langbeinite-type Mo3Mg2Cs2O12(100) surface by r2SCAN → E_vac − E_VBM 6.58 eV
ordered NaIn0.4Ga0.6O2(151) surface (space group C2/m, No. 12) by r2SCAN → E_vac − E_VBM 5.23 eV
Ca9As2Se6(130) surface (space group Cmcm, No. 63) by r2SCAN → E_vac − E_VBM 3.95 eV
ZnSiTeO6(100) surface (space group P4_2nm, No. 102) by r2SCAN → E_vac − E_VBM 8.18 eV
ordered Cs0.5Rb0.5CO2(010) surface (space group P2_1/c, No. 14) by r²SCAN+rVV10 → E_vac − E_VBM 4.51 eV
KV3O8 (potassium trivanadate) (space group P2_1/m, No. 11), (001) surface plane by r²SCAN+rVV10 → E_vac − E_VBM 6.46 eV
ZnKP(11-24) surface (space group P6_3/mmc, No. 194) by r2SCAN → E_vac − E_VBM 3.64 eV
RhAlO3(11-20) surface (space group R3c, No. 161) by r2SCAN → E_vac − E_VBM 5.74 eV
CuTbBaSeS2(130) surface (space group Cmcm, No. 63) by r2SCAN (remark: 4f levels left out) → E_vac − E_VBM 4.06 eV
thortveitite-type zinc pyrovanadate(110) surface by r2SCAN → E_vac − E_VBM 7.68 eV
Os2LaLi2O7(100) surface (space group Cmc2_1, No. 36) by r2SCAN → E_vac − E_VBM 3.91 eV
NdPrLi2Te4(31-1) surface (space group P2/m, No. 10) by r2SCAN (remark: 4f levels left out) → E_vac − E_VBM 4.98 eV
AlSi2C2N(010) surface (space group Pmn2_1, No. 31) by r2SCAN → E_vac − E_VBM 4.47 eV
Al2C3N6(01-12) surface (space group R-3c, No. 167) by r2SCAN → E_vac − E_VBM 6.83 eV
In2Mg2SeS4(0001) surface (space group P-3m1, No. 164) by r²SCAN+rVV10 → E_vac − E_VBM 5.40 eV
Hf2ZnCaO6(0001) surface (space group R-3, No. 148) by r2SCAN → E_vac − E_VBM 6.78 eV
HgBe4S5 (space group I-4), (210) surface by r²SCAN+rVV10 → E_vac − E_VBM 6.60 eV
CdTl3Cl5(10-1) surface (space group C2/m, No. 12) by r²SCAN+rVV10 → E_vac − E_VBM 6.17 eV
NbCu2CsO4(310) surface (space group I4/mcm, No. 140) by r2SCAN → E_vac − E_VBM 4.04 eV
KTbS2 (space group R-3m), (10-14) surface by r2SCAN (remark: 4f levels left out) → E_vac − E_VBM 4.98 eV
orthorhombic lanthanum gallium oxide(121) surface (space group Pnma, No. 62) by r2SCAN → E_vac − E_VBM 6.40 eV
CaTa2O4 (space group Cmcm), (111) surface by r2SCAN → E_vac − E_VBM 3.40 eV
MoO3 (molybdic anhydride) (space group P6_3cm, No. 185), (10-10) surface plane by r2SCAN → E_vac − E_VBM 8.52 eV [experimental value: MoO3 (Pnma): ionisation energy 9.5 eV]
AlPoI (space group Pnma), (010) surface by r²SCAN+rVV10 → E_vac − E_VBM 6.01 eV
Si5O2N2(101) surface (space group P2_1, No. 4) by r2SCAN → E_vac − E_VBM 5.42 eV
Au3Cu3Cs2S4(001) surface (space group P-1, No. 2) by r²SCAN+rVV10 → E_vac − E_VBM 3.19 eV
HfV2O7 (hafnium vanadate) (space group C2/c, No. 15), (010) surface plane by r2SCAN → E_vac − E_VBM 7.91 eV
Y2O2Te (space group I4/mmm), (001) surface by r²SCAN+rVV10 → E_vac − E_VBM 6.18 eV
SnMgPb2Ca2Te6(131) surface (space group C2/m, No. 12) by r²SCAN+rVV10 → E_vac − E_VBM 4.58 eV
AlLiC(110) surface (space group F-43m, No. 216) by r2SCAN → E_vac − E_VBM 3.68 eV
Ca2Ag5Bi5Ge5OHSe16F(001) surface (space group P2_1/m, No. 11) by r²SCAN+rVV10 → E_vac − E_VBM 2.30 eV
PbO (space group R-3), (0001) surface by r2SCAN → E_vac − E_VBM 4.92 eV